DFT results

When the Cd$_{Ga}$-B$_{Ga}$ complex in α-GaN (charge -1, C1 symmetry, atom: the defect's B, with 4 N as neighbours) is calculated with r²SCAN, the largest principal self-force constant with all other atoms frozen is 20.6 eV/Å², the on-site IFC (intermediate axis, other atoms fixed) is 14.7 eV/Å² and the on-site force constant along the softest direction (all other atoms fixed) is 13.4 eV/Å².